DFT results

Formula & Space group & Functional & Long-wavelength refractive index & Electronic dielectric constant & n(589 nm) & Optical anisotropy Δn in the long-wavelength limit & Birefringence Δn at 589 nm & Direct absorption onset at α = 1 μm⁻¹ [eV] \\
\hline
RbAg(SO4)2 & P-1 & r²SCAN shifted to the HSE06 gap & 2.12 & 4.48 & 2.72 & 0.791 & 1.702 & 2.32 \\